Simulation summary

w-aluminum nitride, V_N-V_Al associate, charge +3, spin 3/2, about Cs symmetry, nucleus: Al with 4 N at 1.87 to 1.90 Å, 1.9 Å from the atom with the most spin, mean of 2 alike by PBEsol on HSE06 geometries (remark: a state with opposed spins is lower; the ground state is unsure; the isotropic part lacks core polarization) → isotropic ²⁷Al hyperfine coupling a -8.01 MHz, axial ²⁷Al hyperfine coupling b (A∥ = a + 2b) 0.49 MHz
α-Al2O3 (R-3c), C on Al's site, charge +3, spin 1, about C1 symmetry, nucleus: Al with 6 O at 1.83 to 1.99 Å, 1.85 Å from the atom with the most spin by HSE06 (remark: the isotropic part lacks core polarization) → isotropic ²⁷Al hyperfine coupling a -14.3 MHz, axial ²⁷Al hyperfine coupling b (A∥ = a + 2b) 0.62 MHz